DFT (r2SCAN) run on orthorhombic Ba3B4H12O3 (Cmc2_1) finished: volume = 13.1 A^3/atom
DFT (r2SCAN) run on orthorhombic Sn2OClF (Cmme) finished: volume = 19.5 A^3/atom
DFT (r2SCAN) run on tetragonal Mg-Pt-Ga compound Mg3Pt12Ga (P4/mmm) finished: volume = 15.1 A^3/atom
DFT (r2SCAN) run on cubic Sr-Au-In compound SrAu4In (F-43m) finished: volume = 21.3 A^3/atom
DFT (r2SCAN) run on orthorhombic Ag-Au-Bi compound Ag2AuBi (Cmcm) finished: volume = 21.0 A^3/atom
DFT (r2SCAN) run on orthorhombic Ti-Pd-Cu compound TiPdCu (Pnma) finished: volume = 14.2 A^3/atom
r2SCAN+rVV10 run on triclinic rubidium gold iodide RbAuI6 (P-1) finished: volume = 40.9 A^3/atom
r2SCAN+rVV10 run on C10H9NO6 (P-1) finished: volume = 9.2 A^3/atom
DFT (r2SCAN) run on rhombohedral Sc8CAs3S3 (R-3m) finished: volume = 19.5 A^3/atom
DFT (r2SCAN) run on hexagonal gadolinium cobalt tin hydride GdCoSnH2 (P6_3/mmc) finished: volume = 13.4 A^3/atom
DFT (r2SCAN) run on orthorhombic nickel palladium arsenide Ni2PdAs (Cmcm) finished: volume = 12.9 A^3/atom
r2SCAN+rVV10 run on Na3Bi2SbTe6 (C2/m) finished: volume = 31.9 A^3/atom